First-principles data

Within r2SCAN+U and HSE06, CaFe$_{3}$O$_{5}$ [Cmcm] is found to have a wavenumber ν̃ of the most intense IR line of 304 1/cm, an integrated intensity of the strongest infrared absorption band of 2588 km/mol, a total infrared absorption intensity of 7904 km/mol and a highest polar LO phonon frequency of 710 1/cm. Within r2SCAN+rVV10 and HSE06, C16H12CoN8 [P-1] is found to have a wavenumber ν̃ of the most intense IR line of 2243 1/cm, an integrated intensity of the strongest infrared absorption band of 5689 km/mol, a total infrared absorption intensity of 12441 km/mol and a highest polar LO phonon frequency of 3516 1/cm. C4H10CaN2O5 [P-1] was studied in r2SCAN+rVV10 and r2SCAN, where its wavenumber ν̃ of the most intense IR line equals 3189 1/cm, its integrated intensity of the strongest infrared absorption band equals 1786 km/mol, its total infrared absorption intensity equals 10317 km/mol and its highest polar LO phonon frequency equals 3559 1/cm. When GaAs (F-43m) is measured, the zone-centre LO phonon is 35.5 meV (300 K, Raman scattering). Within r2SCAN, ZB GaAs is found to have a wavenumber ν̃ of the most intense IR line of 265 1/cm, an integrated intensity of the strongest infrared absorption band of 373 km/mol, a total infrared absorption intensity of 373 km/mol and a highest polar LO phonon frequency of 287 1/cm. Within r2SCAN+rVV10 and r2SCAN, Cs$_{4}$SrSn$_{3}$Se$_{9}$ [R3] is found to have a wavenumber ν̃ of the most intense IR line of 255 1/cm, an integrated intensity of the strongest infrared absorption band of 400 km/mol, a total infrared absorption intensity of 2156 km/mol and a highest polar LO phonon frequency of 265 1/cm. SrCdB$_{2}$O$_{5}$ [C2/c] was studied in r2SCAN, where its wavenumber ν̃ of the most intense IR line equals 1112 1/cm, its integrated intensity of the strongest infrared absorption band equals 1876 km/mol, its total infrared absorption intensity equals 6765 km/mol and its highest polar LO phonon frequency equals 1441 1/cm. Within r2SCAN, La2O3 [R-3c] is found to have a wavenumber ν̃ of the most intense IR line of 225 1/cm, an integrated intensity of the strongest infrared absorption band of 2513 km/mol, a total infrared absorption intensity of 4948 km/mol and a highest polar LO phonon frequency of 546 1/cm. Within r2SCAN, Ca$_{2}$(O$_{2}$)F$_{2}$ [C2/m] is found to have a wavenumber ν̃ of the most intense IR line of 270 1/cm, an integrated intensity of the strongest infrared absorption band of 500 km/mol, a total infrared absorption intensity of 1774 km/mol and a highest polar LO phonon frequency of 506 1/cm. SrCaAl$_{4}$O$_{8}$ [Imm2] was studied in r2SCAN, where its wavenumber ν̃ of the most intense IR line equals 786 1/cm, its integrated intensity of the strongest infrared absorption band equals 1340 km/mol, its total infrared absorption intensity equals 8557 km/mol and its highest polar LO phonon frequency equals 975 1/cm. Measurements on ZrO2 (fluorite, Fm-3m) find a zone-centre LO phonon of 680 cm⁻¹. ZrO$_{2}$ [Pnma] was studied in r2SCAN, where its wavenumber ν̃ of the most intense IR line equals 365 1/cm, its integrated intensity of the strongest infrared absorption band equals 895 km/mol, its total infrared absorption intensity equals 3421 km/mol and its highest polar LO phonon frequency equals 736 1/cm. defect chalcopyrite CdAl$_{2}$Se$_{4}$ was studied in r2SCAN+rVV10 and r2SCAN, where its wavenumber ν̃ of the most intense IR line equals 337 1/cm, its integrated intensity of the strongest infrared absorption band equals 614 km/mol, its total infrared absorption intensity equals 2036 km/mol and its highest polar LO phonon frequency equals 400 1/cm. Sr$_{5}$P$_{3}$F [P6$_{3}$/mcm] was studied in r2SCAN+rVV10 and r2SCAN, where its wavenumber ν̃ of the most intense IR line equals 221 1/cm, its integrated intensity of the strongest infrared absorption band equals 2333 km/mol, its total infrared absorption intensity equals 4388 km/mol and its highest polar LO phonon frequency equals 311 1/cm. Bi$_{2}$Cu(SeO$_{3}$)$_{4}$ [P2$_{1}$/c] was studied in r2SCAN and HSE06, where its wavenumber ν̃ of the most intense IR line equals 647 1/cm, its integrated intensity of the strongest infrared absorption band equals 1775 km/mol, its total infrared absorption intensity equals 12954 km/mol and its highest polar LO phonon frequency equals 842 1/cm. Within r2SCAN+rVV10 and r2SCAN, CaAl2Si2-type BaCd2As2 [P-3m1] is found to have a wavenumber ν̃ of the most intense IR line of 156 1/cm, an integrated intensity of the strongest infrared absorption band of 866 km/mol, a total infrared absorption intensity of 1353 km/mol and a highest polar LO phonon frequency of 194 1/cm. Within r2SCAN and HSE06, CuPtO$_{2}$ [Pmna] is found to have a wavenumber ν̃ of the most intense IR line of 600 1/cm, an integrated intensity of the strongest infrared absorption band of 443 km/mol, a total infrared absorption intensity of 1360 km/mol and a highest polar LO phonon frequency of 655 1/cm. Within r2SCAN, CsKNa2Li12Si4O16 [I4/m] is found to have a wavenumber ν̃ of the most intense IR line of 946 1/cm, an integrated intensity of the strongest infrared absorption band of 2622 km/mol, a total infrared absorption intensity of 18017 km/mol and a highest polar LO phonon frequency of 1009 1/cm. CuC$_{3}$N$_{3}$H$_{4}$Cl [P$\bar{1}$] was studied in r2SCAN+rVV10 and r2SCAN, where its wavenumber ν̃ of the most intense IR line equals 1195 1/cm, its integrated intensity of the strongest infrared absorption band equals 153 km/mol, its total infrared absorption intensity equals 1015 km/mol and its highest polar LO phonon frequency equals 3260 1/cm. Ag$_{2}$ZnCoF$_{6}$ [P2$_{1}$/c] was studied in r2SCAN+U and HSE06, where its wavenumber ν̃ of the most intense IR line equals 197 1/cm, its integrated intensity of the strongest infrared absorption band equals 265 km/mol, its total infrared absorption intensity equals 2109 km/mol and its highest polar LO phonon frequency equals 488 1/cm. RhV3O9 [C2/c] was studied in r2SCAN, where its wavenumber ν̃ of the most intense IR line equals 788 1/cm, its integrated intensity of the strongest infrared absorption band equals 5049 km/mol, its total infrared absorption intensity equals 21874 km/mol and its highest polar LO phonon frequency equals 1005 1/cm. BaMn$_{2}$V$_{2}$O$_{8}$ [I4$_{1}$/acd] was studied in r2SCAN+U and HSE06, where its wavenumber ν̃ of the most intense IR line equals 760 1/cm, its integrated intensity of the strongest infrared absorption band equals 3453 km/mol, its total infrared absorption intensity equals 10042 km/mol and its highest polar LO phonon frequency equals 894 1/cm. Within r2SCAN+rVV10 and r2SCAN, Ba$_{3}$Al$_{3}$P$_{5}$ [R$\bar{3}$c] is found to have a wavenumber ν̃ of the most intense IR line of 365 1/cm, an integrated intensity of the strongest infrared absorption band of 792 km/mol, a total infrared absorption intensity of 6219 km/mol and a highest polar LO phonon frequency of 464 1/cm. Within r2SCAN+rVV10 and r2SCAN, CuInSnSe$_{4}$ [I$\bar{4}$] is found to have a wavenumber ν̃ of the most intense IR line of 203 1/cm, an integrated intensity of the strongest infrared absorption band of 366 km/mol, a total infrared absorption intensity of 984 km/mol and a highest polar LO phonon frequency of 238 1/cm. Ni$_{2}$SiO$_{4}$ olivine was studied in r2SCAN+U and HSE06, where its wavenumber ν̃ of the most intense IR line equals 953 1/cm, its integrated intensity of the strongest infrared absorption band equals 756 km/mol, its total infrared absorption intensity equals 3996 km/mol and its highest polar LO phonon frequency equals 1047 1/cm. Experiment gives KI (phase not stated) a zone-centre LO phonon of 143 cm⁻¹ (at 5 K or lower, direct optical techniques). B2 KI was studied in r2SCAN+rVV10 and r2SCAN, where its wavenumber ν̃ of the most intense IR line equals 85 1/cm, its integrated intensity of the strongest infrared absorption band equals 144 km/mol, its total infrared absorption intensity equals 144 km/mol and its highest polar LO phonon frequency equals 132 1/cm.